First-principles data

[r2SCAN+rVV10] α-cristobalite SiO2(101) with 4.9 single silanols per nm², band of the bend of CH bonded to two C (mixed with the C-C stretch of CH bonded to two C; O-C stretch of CH3 bonded to O; the 3rd highest in wavenumber of 8 such; one mode per cell) at the reacting site after the step O-H* + SiPh(OMe)3 → O-SiPh(OMe)2* + MeOH, 1.6 nm² cell (remark: the product may have lower forms): band composition (share of the assigned motion) = 40 %